{"formula": "hexagonal molybdenum(IV) telluride", "case": "substitutional carbon impurity at the molybdenum site", "xc": "DD-RSH-CAM", "remark": "this charge state isn't settled", "shortest C–Mo separation, defect charge -1 [angstrom]": 1.96, "carbon displacement from the lattice site in the -1 charge state [angstrom]": 2.67, "shortest C–Te separation, defect charge -2 [angstrom]": 2.17, "carbon displacement from the lattice site in the -2 charge state [angstrom]": 0.87}